DFT results

HSE06 on r²SCAN geometries predicts that a Zn atom (neighbours O at 1.91, 1.97, 2.07 and 2.11 Å; nearest metal Ga at 2.85 Å; 5.99 Å from the defect) at an O vacancy (charge +1; the missing O was bonded to 2 Ga and 1 Zn; nearest metals Ga at 1.1 Å, Zn at 2.1 Å, Ga at 2.8 Å, Ga at 3.0 Å and Ga at 3.2 Å) in amorphous InGaZnO4 (remark: not checked against measurements; a learned potential made the glass; the isotropic part lacks core polarization; this form is never the stable one in HSE06) has an isotropic value of the ⁶⁷Zn hyperfine A tensor of -6.8 MHz, a ⁶⁷Zn hyperfine tensor eigenvalue closest to zero of -1.7 MHz, a ⁶⁷Zn hyperfine tensor eigenvalue of second-largest magnitude of -8.8 MHz and a largest-magnitude principal value of the ⁶⁷Zn hyperfine tensor of -9.8 MHz.
HSE06 on r²SCAN geometries gives a Zn atom (neighbours O at 1.90, 1.91, 1.96 and 2.03 Å; nearest metal Zn at 2.81 Å; 4.6 Å from the defect) at an O vacancy (charge +1; the missing O was bonded to 2 Ga and 1 Zn; nearest metals Ga at 1.8 Å, Ga at 2.0 Å, Zn at 2.6 Å, Zn at 3.0 Å and Zn at 3.4 Å) in amorphous Ga-Zn oxide (Ga:Zn = 1:5) (remark: not checked against measurements; a learned potential made the glass; the isotropic part lacks core polarization; this form is never the stable one in HSE06) an isotropic value of the ⁶⁷Zn hyperfine A tensor of 15.0 MHz, a ⁶⁷Zn hyperfine tensor eigenvalue closest to zero of 13.2 MHz, a ⁶⁷Zn hyperfine tensor eigenvalue of second-largest magnitude of 13.9 MHz and a largest-magnitude principal value of the ⁶⁷Zn hyperfine tensor of 17.7 MHz.